## Fe3Ge (space group Fm-3m), Al atom occupying a Fe lattice site (next to 8 Fe), 1 in 24
SevenNet-0 (machine-learned potential) results
energy of substitution: -0.1 eV

## Nb14VPt (space group P4/mmm), Ti atom occupying a Nb lattice site (site 1 of 5), 1 in 28
r2SCAN+SOC results
energy of substitution: 0.1 eV

## In2SnS (space group I-42d), Sb atom occupying a Sn lattice site, 1 in 8
DFT-HSE06 results
remark: doubtful: it includes the strain energy of another functional's geometry
energy of substitution: 0.1 eV

## Ru2CoAl3 (space group Fmmm), Zn atom occupying an Al lattice site (next to 2 Co and 6 Ru), 1 in 12
DFT-HSE06 results
remark: doubtful: it includes the strain energy of another functional's geometry
energy of substitution: 2.0 eV

## HfSnS4 (space group Imma), Bi atom occupying a Hf lattice site, 1 in 4
optB88-vdW results
remark: doubtful: it includes the strain energy of another functional's geometry
energy of substitution: 4.9 eV

## C15 TaCr2, Pt atom occupying a Ta lattice site, 1 in 8
DFT-PBEsol results
energy of substitution: 0.1 eV

## 6R-TaSe2, As atom occupying a Se lattice site (site 1 of 4), 1 in 16
DFT-r2SCAN results
remark: doubtful: it includes the strain energy of another functional's geometry
energy of substitution: 1.1 eV

## Al2PSb (space group Pmc21), Zn atom occupying an Al lattice site (site 2 of 2), 1 in 16
DFT-HSE06 results
remark: doubtful: it includes the strain energy of another functional's geometry
energy of substitution: 1.1 eV

## Y2Pt9Sb (space group P4/mmm), Ti atom occupying an Y lattice site, 1 in 4
TM results
remark: doubtful: it includes the strain energy of another functional's geometry
energy of substitution: 0.5 eV

## La5Ni5Cu2 (space group C2/m), Y atom occupying a La lattice site (11-fold site), 1 in 15
PET-MAD-S 1.6 (machine-learned potential) results
energy of substitution: -0.2 eV

## Nb2Si3C5 (space group P3m1), B substituting for C (site 3 of 5), 1 in 20
DFT-r2SCAN results
energy of substitution: 1.0 eV

## Cd4Zn4SSe7 (space group Pm), Hg atom occupying a Cd lattice site (site 4 of 4), 1 in 8
DFT (LDA) results
remark: doubtful: it includes the strain energy of another functional's geometry
energy of substitution: 0.7 eV

## Ba3SrNb2O9 (space group P-3m1), H atom occupying an O lattice site (6-fold site), 1 in 18
LAK results
remark: doubtful: it includes the strain energy of another functional's geometry
energy of substitution: 5.0 eV

## TiAu2 (space group I4/mmm), Mn substituting for Ti, 1 in 9
DFT-PBEsol results
energy of substitution: 1.3 eV

## Ti4TaV3C4 (space group R3m), Mg atom occupying a Ti lattice site (site 2 of 2), 1 in 8
DFT-r2SCAN results
energy of substitution: 1.8 eV

## AgIn3Sn2S8 (space group R3m), Pb atom occupying a Sn lattice site (6-fold site), 1 in 4
DFT-r2SCAN results
energy of substitution: -0.4 eV